Computed values

compound, symmetry, case, method, remark, result
V2Al5, P4/mbm, +1% (001) biaxial strain, LAK, -, DOS within ~0.4 eV of EF 0.522 states/eV per atom
W5Ge3, I4/mcm, -, r2SCAN+rVV10, "doubtful: the average over energy may be far from the value at the Fermi level itself, and can even change the other way", DOS within ~0.4 eV of EF 0.581 states/eV per atom
NbWMo2S8, P-6m2, at 0.5 GPa, DFT-LDA, -, DOS within ~0.4 eV of EF 0.185 states/eV per atom
CuZn2O3, P6_3mc, -, r2SCAN+rVV10, doubtful, DOS within ~0.4 eV of EF 0.491 states/eV per atom
Zr2Ti2Hf3Si5, C2, under 3 GPa, GGA-PBEsol, -, DOS within ~0.4 eV of EF 0.691 states/eV per atom
ZrSnSe4, Imma, -, GGA-PBEsol, -, DOS within ~0.4 eV of EF 0.292 states/eV per atom
Pt3PdSi2, Amm2, +2% (010) biaxial strain, DFT-LDA, -, DOS within ~0.4 eV of EF 0.191 states/eV per atom
Fe3CoPd8, P2/m, -, GGA-PBEsol, -, DOS within ~0.4 eV of EF 0.838 states/eV per atom; spin polarization near the Fermi level -51.67 %; maximum atom-resolved spin moment 3.202 μ_B
stage-1 RbC8, -, -, RPBE, doubtful, DOS within ~0.4 eV of EF 0.188 states/eV per atom
ZrTi2MoSi8, C222, "ε_[001] = -1.2%, uniaxial", GGA-PBE, -, DOS within ~0.4 eV of EF 0.352 states/eV per atom; ΔE vs. the undeformed cell 2.274 meV atom⁻¹; uniaxial stress (tension positive) -3.860 GPa
TaW2MoS8, Pmm2, +1.6% uniaxial strain along [100], PBE+D3(BJ), -, DOS within ~0.4 eV of EF 0.218 states/eV per atom; ΔE vs. the undeformed cell 2.877 meV atom⁻¹; uniaxial stress (tension positive) 3.337 GPa
ordered Ta0.25Nb0.75O2, Cmmm, -, GGA-PBE, -, DOS within ~0.4 eV of EF 0.455 states/eV per atom
TaVO4, Cmmm, NSP calculation, GGA-PBE, doubtful, DOS within ~0.4 eV of EF 0.884 states/eV per atom
HfTaN, Pmn21, Pmn21 order with 42% unlike pairs, DFT-LDA, -, DOS within ~0.4 eV of EF 0.397 states/eV per atom
WSn2ReS8, P3m1, -, PBE+D3(BJ), -, DOS within ~0.4 eV of EF 0.210 states/eV per atom
WHf3Se5Te3, P3m1, -, r²SCAN, -, DOS within ~0.4 eV of EF 0.277 states/eV per atom